- BaSrPbF6 (space group No. 44), uniaxial strain ∥ [100]: +2%: HSE06 longest distance from Sr to its first shell of neighbours 2.592 Å, mean transverse strain -0.566 %
- BaTa2Se2S4 (space group No. 8), under 2 GPa pressure: r2SCAN hole mass (harmonic mean over directions) 0.482 m_e
- MnFe2Pt9 (space group No. 123): MACE-MPA-0 (machine-learned potential) (remark: not the ground state) bulk modulus 240 GPa
- Lu3ZrRu4 (space group No. 12): HSEsol theoretical band gap 0.00 eV